First-principles data

r2SCAN gives PdPtB (P2/m, monoclinic) a density ρ of 13.39 g/cc and a mean NN distance of 2.119 Å.
GFN1-xTB (tight binding) predicts that Ga2Al2BAs5 (R3m, rhombohedral) has a volume of 20.9 Å3/atom.
MACE-MPA-0 (machine-learned potential) predicts that Hf2CoCu3Al2 (P3m1) has an incompressibility of 141 GPa.
mBEEF predicts that MgSnB4 (P6/mmm) has a volume of 10.7 Å3/atom.
r2SCAN gives PbZnS2O8 (P-3) an average electron effective mass of 0.82 m_0.
PBEsol gives FePd2Ni (I4/mmm, tetragonal) a density ρ of 10.54 g/cc, a mean NN distance of 2.614 Å, an a-axis length of 3.779 Å, a lattice parameter c of 7.225 Å and an average nearest-neighbor distance at the 12-coordinate Pd site of 2.633 Å.
r2SCAN predicts that Sr3RuO6 (C2/m, monoclinic) (-1.5% uniaxial deformation along [100]) has a magnetic moment of 0.20 Bohr magnetons per atom.
rev-vdW-DF2 gives WPtSe4 (C2/m) a N(E) within ~0.2 eV of EF of 0.495 states/eV per atom.
r2SCAN predicts that SrTa2P2O11 (Cm, monoclinic) has an E_form of -2.97 eV per atom.
SevenNet-0 (machine-learned potential) predicts that SmAgAuGa2 (P4/nmm) (remark: without LO-TO splitting) has a highest Γ-point phonon frequency of 227 cm^-1.
r2SCAN gives Ba2Hf2ZrO8 (C2/m, monoclinic) a volume of 16.4 Å3/atom.
r2SCAN predicts that Sc5Ge3 (P6_3/mcm, hexagonal) (-1.5% equibiaxial strain in (0001)) has an energy relative to the unstrained structure of 7.178 meV per atom and an average in-plane stress (σxx + σyy)/2 (tensile > 0) of -3.926 GPa.
PET-MAD-S 1.6+D3(BJ) (machine-learned potential) gives HfGe3O8 (P2, monoclinic) a volume of 9.8 Å3/atom.
PBEsol predicts that La2Fe2CoPtB4 (C222) (+1.5% uniaxial strain along [001]) has a volume of 13.8 Å3/atom.
r2SCAN gives Ba2Mg2AgAu3Zn2 (C2, monoclinic) a volume of 23.9 Å3/atom.
HSE06 predicts that AgPd2Zn (P4/mmm, tetragonal) (initial space group P4/mmm) has an incompressibility of 130 GPa.
HSE06 gives W2Ru7Co (P3m1, trigonal) (remark: doubtful: the cells may be in different spin or electronic states, so their differences needn't come from the stated change) a magnetic moment of 0.14 Bohr magnetons per atom.
r2SCAN predicts that RuRhCo2Al4 (I4/mmm, tetragonal) (under biaxial strain of +1.5% in the (001) plane, other dimensions fixed) (remark: doubtful: the average over energy may be far from the value at the Fermi level itself, and can even change the other way) has a N(E) within ~0.2 eV of EF of 0.250 states/eV per atom.
r2SCAN gives Ca4Zn2N2BiSb (P4/mmm, tetragonal) (under +1.5% shear between [001] and [110]) a mean NN distance of 2.456 Å, a shortest bond length from Bi to its first coordination sphere of 3.229 Å and a longest Bi bond length in the first coordination shell of 3.557 Å.
HSE06 gives CaPbTe2 (P4/mmm) (on the lattice of CaSnTe2) a mean NN distance of 3.182 Å and an average nearest-neighbor distance at the 6-coordinate Pb site of 3.190 Å.
HSE06 predicts that La2Pd2O7 (Fd-3m, cubic) (constrained to the La2Ni2O7 lattice) has a mean NN distance of 2.033 Å and an average nearest-neighbor distance at the 6-coordinate Pd site of 1.971 Å.
MEAM (force field) predicts that MnCo (Pm-3m, cubic) (+4.5% [001] uniaxial strain, lateral dimensions fixed) has an energy relative to the unstrained structure of 11.44 meV per atom and an applied uniaxial stress (σ > 0 for tension) of 6.723 GPa.
PBEsol gives Ti4AlGaC2 (P-6m2, hexagonal) a N(E) within ~0.2 eV of EF of 0.329 states/eV per atom.
PET-OMat-S (machine-learned potential) predicts that AgCrRh2 (P4/mmm, tetragonal) has a lowest zone-center optical phonon frequency (negative if imaginary) of 90.17 cm^-1.
LDA gives ordered Co2Ge0.5Si0.5 (P4/mmm, tetragonal) (constrained to the Pt4GeSi lattice) a N(E) within ~0.2 eV of EF of 1.972 states/eV per atom, a spin polarization near EF of -67.99 % and a highest spin moment of any atom of 0.707 μB.
r2SCAN predicts that Mg2Fe2Ge2N (C2/m, monoclinic) (+1.5% equibiaxial strain in (010)) has a N(E) within ~0.2 eV of EF of 0.532 states/eV per atom, an energy relative to the unstrained structure of 2.242 meV per atom and an average in-plane stress (σxx + σyy)/2 (tensile > 0) of 1.601 GPa.
r2SCAN gives HgSb2SeSCl2 (Cm) (+2% biaxial strain in the (100) plane, other dimensions held) an energy relative to the unstrained structure of 2.501 meV per atom and an average in-plane stress (σxx + σyy)/2 (tensile > 0) of 0.766 GPa.
Stillinger-Weber (force field) gives Zn7STe6 (I-4m2, tetragonal) a Voigt–Reuss–Hill shear modulus of 23.00 GPa, a VRH Young's modulus of 61.19 GPa, a C11 of 94.42 GPa, a C12 of 40.58 GPa, a C13 of 47.24 GPa and a C33 of 80.99 GPa.
PBEsol gives VCoGe (P4/nmm) an E_form of -0.08 eV per atom.
PBEsol predicts that MgCo2 (Fd-3m) (spins tetrahedral) has a magnetic moment of 0.00 Bohr magnetons per atom.
HSE06+D3 predicts that HfZr2S5Te (P1, triclinic) (P1 chemical order, 44% hetero-pairs) has a density ρ of 4.801 g/cc, a mean NN distance of 2.578 Å, an a-axis length of 6.401 Å, a cell parameter along the b axis of 7.324 Å and a lattice parameter c of 9.728 Å.
HSE06 gives HfTiN (P4/nmm, tetragonal) a C33 of 308.4 GPa, a C44 of 135.5 GPa, a Hill-averaged Poisson ratio of 0.242, a polycrystalline P-wave velocity of 6.207 km/s, a polycrystalline shear wave velocity of 3.621 km/s and a Debye temperature from elastic wave velocities of 501.0 K.